Calculated properties

At the DFT-r2SCAN level, Ca3Ni2Ge2 in Pbcm, orthorhombic shows an avg. Bader vol. (Ca) of 14.6 Å³, an avg. Bader vol. (Ni) of 19.7 Å³ and an avg. Bader vol. (Ge) of 29.7 Å³.
At the DFT-r2SCAN level, BaAg2InSn in Imm2, orthorhombic shows an avg. Bader vol. (Ba) of 28.5 Å³, an avg. Bader vol. (Ag) of 25.4 Å³, an avg. Bader vol. (In) of 26.0 Å³ and an avg. Bader vol. (Sn) of 30.7 Å³.
At the r2SCAN+rVV10 level, C14H13Cl2NO2S in P-1 shows an avg. Bader vol. (C) of 10.3 Å³, an avg. Bader vol. (H) of 6.3 Å³, an avg. Bader vol. (O) of 17.6 Å³, an avg. Bader vol. (N) of 13.0 Å³, an avg. Bader vol. (S) of 5.9 Å³ and an avg. Bader vol. (Cl) of 29.1 Å³.
According to DFT-r2SCAN, Y12Co6Ge in Im-3, cubic has an avg. Bader vol. (Y) of 19.8 Å³, an avg. Bader vol. (Co) of 25.8 Å³ and an avg. Bader vol. (Ge) of 43.2 Å³.
According to r2SCAN+U, Ni2V8O15 in C2/c has an avg. Bader vol. (Ni) of 8.7 Å³, an avg. Bader vol. (V) of 7.6 Å³ and an avg. Bader vol. (O) of 11.4 Å³.
At the r2SCAN+rVV10 level, CsAgYCl5 in C2/c, monoclinic shows an avg. Bader vol. (Cs) of 37.9 Å³, an avg. Bader vol. (Ag) of 24.9 Å³, an avg. Bader vol. (Y) of 13.9 Å³ and an avg. Bader vol. (Cl) of 34.0 Å³.
At the DFT-r2SCAN level, Na5Y4Si4O16F in I-4, tetragonal shows an avg. Bader vol. (Na) of 8.5 Å³, an avg. Bader vol. (Y) of 11.9 Å³, an avg. Bader vol. (Si) of 2.7 Å³, an avg. Bader vol. (O) of 15.5 Å³ and an avg. Bader vol. (F) of 11.9 Å³.
According to r2SCAN+U+rVV10, ZnCo2Cl6 in C2/c, monoclinic has an avg. Bader vol. (Zn) of 12.3 Å³, an avg. Bader vol. (Co) of 12.6 Å³ and an avg. Bader vol. (Cl) of 30.5 Å³.
According to DFT-r2SCAN, Ca2Pd3Ga2 in C2/m has an avg. Bader vol. (Ca) of 14.0 Å³, an avg. Bader vol. (Pd) of 23.7 Å³ and an avg. Bader vol. (Ga) of 18.7 Å³.
At the DFT-r2SCAN level, TlMnTiS3 in Cmcm, orthorhombic shows an avg. Bader vol. (Tl) of 27.9 Å³, an avg. Bader vol. (Mn) of 11.8 Å³, an avg. Bader vol. (Ti) of 9.8 Å³ and an avg. Bader vol. (S) of 25.5 Å³.
According to DFT-r2SCAN, RbMgScO3 in Cmcm has an avg. Bader vol. (Rb) of 22.0 Å³, an avg. Bader vol. (Mg) of 5.0 Å³, an avg. Bader vol. (Sc) of 9.0 Å³ and an avg. Bader vol. (O) of 16.1 Å³.
At the r2SCAN+U level, LaUTiO6 in P-31c, trigonal shows an avg. Bader vol. (La) of 19.5 Å³, an avg. Bader vol. (U) of 15.6 Å³, an avg. Bader vol. (Ti) of 6.9 Å³ and an avg. Bader vol. (O) of 15.0 Å³.
At the DFT-r2SCAN level, BaAu6In4 in P-6, hexagonal shows an avg. Bader vol. (Ba) of 26.5 Å³, an avg. Bader vol. (Au) of 23.9 Å³ and an avg. Bader vol. (In) of 19.2 Å³.
At the DFT-r2SCAN level, Sc2VFe3 in P63/mmc shows an avg. Bader vol. (Sc) of 11.4 Å³, an avg. Bader vol. (V) of 14.8 Å³ and an avg. Bader vol. (Fe) of 18.0 Å³.
According to r2SCAN+U, LiCoMnO4 in Imma has an avg. Bader vol. (Li) of 3.0 Å³, an avg. Bader vol. (Co) of 7.2 Å³, an avg. Bader vol. (Mn) of 6.6 Å³ and an avg. Bader vol. (O) of 12.0 Å³.
According to r2SCAN+rVV10, C3H8ON2 in Fdd2, orthorhombic has an avg. Bader vol. (C) of 7.4 Å³, an avg. Bader vol. (H) of 6.1 Å³, an avg. Bader vol. (O) of 18.4 Å³ and an avg. Bader vol. (N) of 13.4 Å³.